Simulation summary

| compound | space group | case | theory | remark | result |
|---|---|---|---|---|---|
| As3 B2 Ga4 Sb3 | P3m1, trigonal | - | DFT (r2SCAN) | - | lowest optical phonon frequency at Γ (imaginary shown as negative) 35.37 cm⁻¹ |
| Mg1 O6 Zn5 | P-3m1, trigonal | P = 6 GPa | DFT (r2SCAN) | - | lowest optical phonon frequency at Γ (imaginary shown as negative) 73.57 cm⁻¹; orientationally averaged electronic relative permittivity ε$_r$,∞ 4.327; zero-frequency electronic refractive index (directional average) 2.080; double refraction (n$_e$ − n$_o$) -0.018 |
| YInSe2 | Amm2 | - | DFT-PBEsol | - | lowest optical phonon frequency at Γ (imaginary shown as negative) 38.79 cm⁻¹ |
| F1 Ge1 N1 Sn1 Sr6 | F-43m, cubic | lattice fixed to that of Sr$_6$SnPbNF | SevenNet-0+D3(BJ) (machine-learned potential) | - | lowest optical phonon frequency at Γ (imaginary shown as negative) -31.29 cm⁻¹ |
| Cr1 Ni3 | Pm-3m, cubic | lattice fixed to that of CrIr$_3$ | HSEsol | doubtful: the cells may be in different spin or electronic states, so their differences needn't come from the stated change | lowest optical phonon frequency at Γ (imaginary shown as negative) 120.7 cm⁻¹ |
| rock salt TiC | - | uniaxial [111] strain of +2% | DFT (LDA) | - | lowest optical phonon frequency at Γ (imaginary shown as negative) 534.5 cm⁻¹ |
| Ca1 In2 Te4 | Cccm, orthorhombic | - | PET-OMAD-S (machine-learned potential) | - | lowest optical phonon frequency at Γ (imaginary shown as negative) 27.04 cm⁻¹; mean κ$_{lat}$ (T = 300 K) 0.754 W/mK; average κ$_L$ at 300 K (isotopically pure) 0.757 W/mK |
| Au1 La1 S2 | Pmma, orthorhombic | - | MACE-MPA-0 (machine-learned potential) | - | lowest optical phonon frequency at Γ (imaginary shown as negative) 30.94 cm⁻¹ |
| Cu2 Te3 Zr1 | C2/m, monoclinic | P = 8 GPa | DFT (r2SCAN) | - | lowest optical phonon frequency at Γ (imaginary shown as negative) 43.24 cm⁻¹ |
| Hg3 Se5 Te1 Zn3 | P3m1, trigonal | - | DFT-PBEsol | - | lowest optical phonon frequency at Γ (imaginary shown as negative) 16.58 cm⁻¹ |
| Al1 As3 Ga3 Sb1 | P3m1, trigonal | - | SevenNet-l3i5 (machine-learned potential) | - | lowest optical phonon frequency at Γ (imaginary shown as negative) 43.02 cm⁻¹ |
| K1 Na1 Se1 | P4/nmm, tetragonal | - | DFT (r2SCAN) | - | lowest optical phonon frequency at Γ (imaginary shown as negative) 82.79 cm⁻¹; orientationally averaged electronic relative permittivity ε$_r$,∞ 3.532; zero-frequency electronic refractive index (directional average) 1.879; double refraction (n$_e$ − n$_o$) -0.004 |